HSE06 (partly with r2SCAN force constants) + T-matrix and Boltzmann transport predicts that Li_{C} in 4H-SiC (4H, C(k) site, q = +1, off-center Li (vacancy-interstitial-like), no phonon-carrier scattering, orientational average) (remark: the same calculation in r2SCAN missed its lab check on dopants that give free carriers; the defect's scattering is probably a little low; from a small supercell, whose images affect the defect strongly) has a lattice contribution to the thermal conductivity at 300 K with 1 × 10¹⁷ defects per cm³ of 468 W/m-K, a lattice thermal conductivity κL (300 K, 1e18 defects/cm³) of 444 W/m-K, a 300 K lattice thermal conductivity at a defect density of 1E19 cm-3 of 328 W/m-K and a κL at 300 K with 1 × 10²⁰ defects/cm³ of 152 W/m-K.